zirconium antimonide (Zr5Sb4) (P63/mcm), ε_biax = -3% in the (11-20) plane by r2SCAN meta-GGA -> strain component in the direction normal to (11-20) 2.927 %
intermetallic RuCoNi2 (Imm2), uniaxial strain ∥ [001]: +0.75% by PBEsol+DMFT -> largest persistent d-electron local moment in the paramagnet 0.804 Bohr magnetons, maximum equal-time d-shell moment 1.631 Bohr magnetons, m*/m_band 2.010
CsKTeF6 (P312), +1.2% shear deformation between [0001] and [11-20] by HSE06+BSE -> binding energy of the lowest zero-momentum exciton 2.191 eV, energy of the first bright exciton 3.227 eV, strong-absorption onset (α = 10 μm⁻¹) 3.163 eV, optical reflectivity at a wavelength of 589 nm 5.436 %, n(589 nm) 1.608
calcium sulfide (CaS2) (C2/c) by TM -> computed energy gap 1.60 eV